Ga2(SO4)(TeO3)(OH)2 [P21/m] by r2SCAN+rVV10 shifted to the HSE06 gap → threshold energy for direct absorption of 1 per micrometer 6.08 eV, theoretical blueshift of the absorption onset from the bandgap 0.03 eV, threshold energy for direct absorption of 10 per micrometer 6.13 eV, 589 nm absorption coefficient due to k-conserving transitions 0.00 per μm, theoretical maximum power conversion efficiency of a 0.5 μm thick solar cell from direct absorption 0.0 %